First-principles data

Boltzmann equation in PET-MAD, on a structure that the potential relaxed and DFT didn't run on NaBeAs (P63/mmc, No. 194), temperature: 300 finished: relative coherence contribution to the lattice thermal conductivity at room temperature (BTE, machine-learned potential) = 0.40 %, four-phonon scattering fraction for heat-carrying phonons at room temperature (BTE, MLIP) = 28.4 %, Λ at κ_cum/κ_L = 0.5 (MLP-based phonon BTE, 300 K) = 34.6 nm, κ_ph(300 K) along a from Boltzmann transport with a machine-learned force field = 18.13 W/mK, b-axis lattice thermal conductivity at room temperature (machine-learned interatomic potential, phonon BTE) = 18.13 W/mK, lattice thermal conductivity along the c axis at room temperature (BTE, MLIP) = 3.42 W/mK
Boltzmann equation in PET-MAD, on a structure that the potential relaxed and DFT didn't run on TiTa3O6 (R-3, No. 148), temperature: 300, grain: 50 finished: relative coherence contribution to the lattice thermal conductivity at room temperature (BTE, machine-learned potential) = 3.29 %, four-phonon scattering fraction for heat-carrying phonons at room temperature (BTE, MLIP) = 4.4 %, Λ at κ_cum/κ_L = 0.5 (MLP-based phonon BTE, 300 K) = 61.8 nm, κ_ph(300 K) along a from Boltzmann transport with a machine-learned force field = 5.26 W/mK, b-axis lattice thermal conductivity at room temperature (machine-learned interatomic potential, phonon BTE) = 5.26 W/mK, lattice thermal conductivity along the c axis at room temperature (BTE, MLIP) = 6.80 W/mK
Boltzmann equation in PET-OMat, on a structure that the potential relaxed and DFT didn't run on Gd2Si2O7 (C2/m, No. 12), temperature: 300 finished: relative coherence contribution to the lattice thermal conductivity at room temperature (BTE, machine-learned potential) = 3.68 %, four-phonon scattering fraction for heat-carrying phonons at room temperature (BTE, MLIP) = 9.4 %, Λ at κ_cum/κ_L = 0.5 (MLP-based phonon BTE, 300 K) = 34.1 nm, κ_ph(300 K) along a from Boltzmann transport with a machine-learned force field = 8.10 W/mK, b-axis lattice thermal conductivity at room temperature (machine-learned interatomic potential, phonon BTE) = 4.75 W/mK, lattice thermal conductivity along the c axis at room temperature (BTE, MLIP) = 6.07 W/mK
Boltzmann equation in PET-MAD, on a structure that the potential relaxed and DFT didn't run on Lu5Y5Ni4Pt4Ag2Sn2Sb8 (I-4, No. 82), temperature: 300 finished: relative coherence contribution to the lattice thermal conductivity at room temperature (BTE, machine-learned potential) = 16.00 %, four-phonon scattering fraction for heat-carrying phonons at room temperature (BTE, MLIP) = 3.0 %, Λ at κ_cum/κ_L = 0.5 (MLP-based phonon BTE, 300 K) = 71.9 nm, κ_ph(300 K) along a from Boltzmann transport with a machine-learned force field = 1.74 W/mK, b-axis lattice thermal conductivity at room temperature (machine-learned interatomic potential, phonon BTE) = 1.74 W/mK, lattice thermal conductivity along the c axis at room temperature (BTE, MLIP) = 1.96 W/mK
Boltzmann equation in PET-MAD, on a structure that the potential relaxed and DFT didn't run on NaCaTi3NbV2Co6Sb8 (Pm, No. 6), temperature: 300 finished: relative coherence contribution to the lattice thermal conductivity at room temperature (BTE, machine-learned potential) = 5.35 %, four-phonon scattering fraction for heat-carrying phonons at room temperature (BTE, MLIP) = 5.1 %, Λ at κ_cum/κ_L = 0.5 (MLP-based phonon BTE, 300 K) = 40.9 nm, κ_ph(300 K) along a from Boltzmann transport with a machine-learned force field = 5.06 W/mK, b-axis lattice thermal conductivity at room temperature (machine-learned interatomic potential, phonon BTE) = 5.39 W/mK, lattice thermal conductivity along the c axis at room temperature (BTE, MLIP) = 1.50 W/mK
Boltzmann equation in PET-MAD, on a structure that the potential relaxed and DFT didn't run on Cu3PdO4 (P42/m, No. 84), temperature: 300 finished: relative coherence contribution to the lattice thermal conductivity at room temperature (BTE, machine-learned potential) = 4.33 %, four-phonon scattering fraction for heat-carrying phonons at room temperature (BTE, MLIP) = 4.8 %, Λ at κ_cum/κ_L = 0.5 (MLP-based phonon BTE, 300 K) = 41.7 nm, κ_ph(300 K) along a from Boltzmann transport with a machine-learned force field = 9.13 W/mK, b-axis lattice thermal conductivity at room temperature (machine-learned interatomic potential, phonon BTE) = 9.13 W/mK, lattice thermal conductivity along the c axis at room temperature (BTE, MLIP) = 8.61 W/mK
Boltzmann equation in PET-MAD, on a structure that the potential relaxed and DFT didn't run on CaPtRh2O6 (C2/m), temperature: 300 finished: relative coherence contribution to the lattice thermal conductivity at room temperature (BTE, machine-learned potential) = 1.00 %, four-phonon scattering fraction for heat-carrying phonons at room temperature (BTE, MLIP) = 5.0 %, Λ at κ_cum/κ_L = 0.5 (MLP-based phonon BTE, 300 K) = 61.3 nm, κ_ph(300 K) along a from Boltzmann transport with a machine-learned force field = 34.30 W/mK, b-axis lattice thermal conductivity at room temperature (machine-learned interatomic potential, phonon BTE) = 25.44 W/mK, lattice thermal conductivity along the c axis at room temperature (BTE, MLIP) = 7.21 W/mK
Boltzmann equation in PET-MAD, on a structure that the potential relaxed and DFT didn't run on ZrO2 (P42/nmc, No. 137), temperature: 300, grain: 20 finished: relative coherence contribution to the lattice thermal conductivity at room temperature (BTE, machine-learned potential) = 12.20 %, four-phonon scattering fraction for heat-carrying phonons at room temperature (BTE, MLIP) = 11.2 %, Λ at κ_cum/κ_L = 0.5 (MLP-based phonon BTE, 300 K) = 2.2 nm, κ_ph(300 K) along a from Boltzmann transport with a machine-learned force field = 4.94 W/mK, b-axis lattice thermal conductivity at room temperature (machine-learned interatomic potential, phonon BTE) = 4.94 W/mK, lattice thermal conductivity along the c axis at room temperature (BTE, MLIP) = 3.80 W/mK; vs experimental value: thermal conductivity 2.5 W/(m K) (tetragonal, ceramic, 293 K, Y2O3-stabilised (Y-TZP)), thermal conductivity 2.3 W/(m K) (TZP ceramic)
Boltzmann equation in PET-MAD, on a structure that the potential relaxed and DFT didn't run on Bi2CuO4 (P4/ncc), temperature: 300 finished: relative coherence contribution to the lattice thermal conductivity at room temperature (BTE, machine-learned potential) = 10.00 %, four-phonon scattering fraction for heat-carrying phonons at room temperature (BTE, MLIP) = 5.0 %, Λ at κ_cum/κ_L = 0.5 (MLP-based phonon BTE, 300 K) = 41.2 nm, κ_ph(300 K) along a from Boltzmann transport with a machine-learned force field = 3.45 W/mK, b-axis lattice thermal conductivity at room temperature (machine-learned interatomic potential, phonon BTE) = 3.45 W/mK, lattice thermal conductivity along the c axis at room temperature (BTE, MLIP) = 3.93 W/mK
Boltzmann equation in PET-MAD, on a structure that the potential relaxed and DFT didn't run on CaAl4ON4 (R3m, No. 160), temperature: 300 finished: relative coherence contribution to the lattice thermal conductivity at room temperature (BTE, machine-learned potential) = 0.00 %, four-phonon scattering fraction for heat-carrying phonons at room temperature (BTE, MLIP) = 3.0 %, Λ at κ_cum/κ_L = 0.5 (MLP-based phonon BTE, 300 K) = 65.0 nm, κ_ph(300 K) along a from Boltzmann transport with a machine-learned force field = 73.38 W/mK, b-axis lattice thermal conductivity at room temperature (machine-learned interatomic potential, phonon BTE) = 73.38 W/mK, lattice thermal conductivity along the c axis at room temperature (BTE, MLIP) = 29.71 W/mK
Boltzmann equation in PET-OMat, on a structure that the potential relaxed and DFT didn't run on Mo2O3 (R-3c), temperature: 300, grain: 20 finished: relative coherence contribution to the lattice thermal conductivity at room temperature (BTE, machine-learned potential) = 0.67 %, four-phonon scattering fraction for heat-carrying phonons at room temperature (BTE, MLIP) = 2.0 %, Λ at κ_cum/κ_L = 0.5 (MLP-based phonon BTE, 300 K) = 176.7 nm, κ_ph(300 K) along a from Boltzmann transport with a machine-learned force field = 34.13 W/mK, b-axis lattice thermal conductivity at room temperature (machine-learned interatomic potential, phonon BTE) = 34.13 W/mK, lattice thermal conductivity along the c axis at room temperature (BTE, MLIP) = 34.25 W/mK
Boltzmann equation in PET-MAD, on a structure that the potential relaxed and DFT didn't run on KYMg2S4 (R-3m), temperature: 300 finished: relative coherence contribution to the lattice thermal conductivity at room temperature (BTE, machine-learned potential) = 1.59 %, four-phonon scattering fraction for heat-carrying phonons at room temperature (BTE, MLIP) = 10.2 %, Λ at κ_cum/κ_L = 0.5 (MLP-based phonon BTE, 300 K) = 30.7 nm, κ_ph(300 K) along a from Boltzmann transport with a machine-learned force field = 10.52 W/mK, b-axis lattice thermal conductivity at room temperature (machine-learned interatomic potential, phonon BTE) = 10.52 W/mK, lattice thermal conductivity along the c axis at room temperature (BTE, MLIP) = 2.90 W/mK